According to r2SCAN meta-GGA, an O atom (bonded to 1 In and 3 Zn; 3.43 Å from the defect) at an O vacancy holding one H (charge +1; as H on metal; the missing O was bonded to 1 In and 2 Zn; nearest metals Zn at 1.9 Å, Zn at 2.0 Å, In at 2.3 Å, Zn at 2.8 Å and Zn at 3.1 Å) in amorphous In-Ga-Zn oxide (In:Ga:Zn = 5:1:6) (remark: not checked against measurements; a learned potential made the glass; includes a lasting rearrangement of the glass; without the cell's charged background, about 0.2 eV higher per unit of positive charge; with the core hole its sign may differ) has an initial-state O 1s binding energy relative to the average for oxygen in the defect-free film of -0.18 eV and an initial-state O 1s core-level binding energy shift relative to the same atom in the defect-free structure of 0.04 eV. At the rev-vdW-DF2//r2SCAN+rVV10 level, HCOOH adsorbed on GaN(0001), with OH on three in four of the top Ga atoms and H2O on the rest (coverage 0.95 per nm², intact) (remark: not checked against measurements; the slab has an unscreened polarization field; the surface is metastable, as it has a lower form) shows an adsorbate binding energy Eb (more negative = stronger binding) of -0.74 eV.